DFT results

r2SCAN gives the (01-11) facet of trigonal Mn4Fe3Se8 (P-3m1) a surface formation energy of 0.46 J/m2.
r²SCAN+rVV10 predicts that the (001) facet of tetragonal Cu3AlTe4 (I-42m) has a surface formation energy of 0.48 J/m2.
r²SCAN+rVV10 gives the (111) facet of monoclinic Zn2BeIn4Te9 (C2) a surface formation energy of 0.52 J/m2.
r²SCAN+rVV10 predicts that the (01-11) facet of trigonal PbS2 (P-3m1) has a surface formation energy of 0.25 J/m2.
r²SCAN+U gives the (14-50) surface of ZnMn6O7 (R3) a surface formation energy of 1.13 J/m2.
r2SCAN predicts that the (11-20) facet of rhombohedral Ba2Si(BF4)2F6 (R3) has a surface formation energy of 0.28 J/m2.
r2SCAN gives the (211) facet of cubic Ni3Se4 (Fd-3m) a surface formation energy of 0.67 J/m2.
r2SCAN gives the (01-12) facet of trigonal Ni12Be5AlSi6 (P3) (ISPIN = 1) a surface formation energy of 2.19 J/m2.
r2SCAN predicts that the (100) facet of orthorhombic Cr5PdGa6 (Immm) has a surface formation energy of 1.23 J/m2.
r2SCAN gives the (101) facet of tetragonal La2Co3CuGe4 (P-4m2) a surface formation energy of 1.45 J/m2.
r2SCAN gives the (111) facet of monoclinic Li2RuVO6 (Pc) (remark: may be polar) a surface formation energy of 1.04 J/m2.
r2SCAN gives the (211) facet of cubic BaZrO3 a surface formation energy of 1.42 J/m2.